Calculated properties

Ca<sub>2</sub>MgNSb [No. 123]
functional: PET-OMAD-S (machine-learned potential)
remark: without LO-TO splitting
top zone-centre optical mode: 486 1/cm